DFT results

r2SCAN meta-GGA predicts that Y<sub>5</sub>Pd<sub>2</sub>Bi (I4/mcm, no. 140) has a magnitude of e²qQ/h at the Bi site of 28.6 MHz and a position of the highest-frequency peak in the bismuth NQR spectrum of 4.77 MHz. r²SCAN+rVV10 gives Ba<sub>2</sub>GaAmSe<sub>5</sub> (P-1, no. 2) an average Bader charge of Ba of 1.47 e, an average Bader charge of Ga of 1.01 e, an average Bader charge of Am of 1.66 e and an average Bader charge of Se of -1.12 e. r2SCAN meta-GGA predicts that Pt2MnGa (P4/mmm) has an ε″ (interband, 3 eV) of 16 and an ε″ (interband, 5 eV) of 7.9. r²SCAN+U predicts that Ni2Co(PO4)2 (P21) has a P–O nearest-neighbor distance of 1.53 Å, a Ni–O nearest-neighbor distance of 2.01 Å and a Co–O nearest-neighbor distance of 2.02 Å. r2SCAN meta-GGA predicts that Sc<sub>3</sub>Cu<sub>4</sub>Ga<sub>2</sub> (C2/m, no. 12) has a dip position in the reflection spectrum of 460 nm and a reflectivity at the dip of 39 %. HSE06 hybrid DFT predicts that In2TeO6 (P42/mnm) has a calculated minimum direct band gap of 2.45 eV, a calculated band gap including spin-orbit coupling of 2.46 eV and a calculated min. direct gap (incl. SOC) of 2.46 eV. r²SCAN+U shifted to the HSE06 gap predicts that Fe<sub>4</sub>O<sub>5</sub>F<sub>3</sub> (Pc, no. 7) has a calculated offset of the absorption onset above the band gap of 0.01 eV, a direct absorption onset at α = 10 μm⁻¹ of 2.15 eV, an α<sub>dir</sub>(589 nm) of 0.00 per μm and an ideal solar cell efficiency for a 0.5 μm thick absorber with direct absorption only of 20.4 %. r2SCAN meta-GGA gives Y3As2Se (Immm) a rigidity modulus of 56.3 GPa, an elastic modulus (E) of 138 GPa, a Poisson's ratio ν of 0.22, a crystal density of 5.62 g/cc, a bulk modulus of elasticity of 82.6 GPa and an A^U of 0.62.